With DFT-r2SCAN, we obtain for Al₃Li (I4/mmm, tetragonal) a ΔEf of -0.07 eV/atom. Calculations on In₂SrSe₂ (R3̄m, rhombohedral) with r2SCAN+rVV10 yield a maximum eigenvalue of the hole effective-mass tensor of 0.69 m_0, an energy separation to the next band at the valence band maximum of 2.52 eV, a minimum CB to CB+1 separation ΔE_min around the CBM of 0.48 eV, a closest approach in energy of the top valence band to the next lower band around the VBM of 2.38 eV, an absolute CBM offset between spin channels of 0.00 eV and an energy separation between the VBM and the opposite-spin valence band edge of 0.00 eV. With DFT-r2SCAN, we obtain for BiNiZr (F4̄3m, cubic) a ΔEf of -0.37 eV/atom. With r2SCAN+rVV10, we obtain for Sb₄Te₃ (R3̄m, rhombohedral) an average volume per atom of 32.2 Å³ per atom. Calculations on BiTlSe₂ (R3̄m, rhombohedral) with r2SCAN+rVV10 (remark: without LO-TO splitting) yield an ω_max(Γ) of 150 cm-1. Calculations on Bi₂Ca₃BaTe (P2₁2₁2₁, orthorhombic) (temperature: 300) with Boltzmann equation in PET-MAD, on a structure that the potential relaxed and DFT didn't yield a proportion of lattice thermal conductivity due to interband phonon tunnelling at 300 K (Boltzmann transport, machine-learned interatomic potential) of 27 %, a four-phonon scattering fraction for heat-carrying phonons at 300 K (BTE, MLIP) of 10 % and a phonon mean free path at 50% cumulative lattice thermal conductivity at 300 K (BTE, machine-learning potential) of 11.4 nm. Calculations on SnSe (P63mc) with HSE06+D3 yield a ΔEf of -0.41 eV/atom. In experiments on SnSe (Pnma), the formation enthalpy is -88.7 kJ/mol (298.15 K). Calculations on Y₂CI₂ (R3̄m, rhombohedral) with r2SCAN+rVV10, averaged at 300 K yield a mean hole effective mass mh* of 0.74 m_0. Calculations on PtBa₂ (Pnma, orthorhombic) with DFT (LDA) yield a ΔEf of -0.62 eV/atom. With r2SCAN, of the electrons alone, at long wavelengths, we obtain for LiAlMo2O8 (P2) a n of 2.221 and a birefringence Δn of 0.297. Calculations on Hg₂LaSrAs₃ (P2₁/m, monoclinic) with HSE06 with spin-orbit coupling yield an energy gap Eg from HSE06 with spin-orbit interaction of 0.00 eV, an E_inv (HSE06, negative for inverted bands) of -0.01 eV and a HSE06 topologically non-trivial gap of 0.00 eV. With DFT-r2SCAN, we obtain for Li7Zn5Ge3 (Fmm2) a redness minus yellowness (a* − b*) of 25. With DFT-PBEsol, we obtain for SnPbSb₂Te₂ (P3m1, trigonal) a magnetic moment of 0.00 μB/atom. Calculations on AlZnBa₂Ge₂ (P3m1, trigonal) with DFT-PBEsol yield a ΔEf of -0.50 eV/atom. Calculations on Ga₂As₂Te₅ (P3̄m1, trigonal) with r2SCAN+rVV10 yield a mass per unit volume of 5.84 g/cm³, an energy relative to the most stable decomposition products of 50 meV/atom and an E_coh per atom of 2.92 eV/atom. With r2SCAN+D4, we obtain for BiThO₆I (P2₁/c, monoclinic) an average volume per atom of 14.7 Å³ per atom. With DFT-HSE06, we obtain for NbTaLi₂O₆ (R3, rhombohedral) a computed minimum direct energy gap of 5.18 eV. With r2SCAN with spin-orbit coupling, we obtain for Rb₂SBr₆ (Fm3̄m, cubic) a r2SCAN VBM valley splitting of 0.000 meV. With DFT-r2SCAN, we obtain for C14 Mg₂Y (P6₃/mmc, hexagonal) a mass per unit volume of 2.92 g/cm³, an energy relative to the most stable decomposition products of -6 meV/atom, an E_coh per atom of 2.62 eV/atom and a D(EF) of 0.90 per eV per atom. With DFT-HSE06, we obtain for Nb₂BiTbO₈ (P2, monoclinic) (remark: 4f levels left out) a computed minimum direct energy gap of 3.83 eV. With r2SCAN+rVV10, we obtain for LiBF4 (I-4) (remark: without LO-TO splitting) an ω_max(Γ) of 1048 cm-1. Calculations on PbCsSb (Imm2, orthorhombic) (temperature: 600, doping: 20) with DFT-r2SCAN yield an electron m*_cond at n = 10²⁰ cm⁻³ and 600 K of 0.76 m_0, an n-type Nv*K* at 600 K and a carrier density of 10²⁰ cm⁻³ of 6.1, a best-axis power factor S²σ at optimal electron doping at 600 K for a relaxation time of 10 fs of 104.3 μW/(cm K²), an inertial (conductivity) effective mass at 600 K with 10²⁰ holes/cm³ of 0.44 m_0, a Nv*K* for holes (p = 10²⁰ cm⁻³, T = 600 K) of 6.8 and a maximum p-type power factor along the best axis at 600 K (τ = 10 fs) of 144.4 μW/(cm K²). With r2SCAN+rVV10, we obtain for TlPbCl3 (R3c) an average volume per atom of 31.0 Å³ per atom. Calculations on Ti₃N₃IF₂ (Pmmm, orthorhombic) with optB86b-vdW yield an average volume per atom of 14.8 Å³ per atom.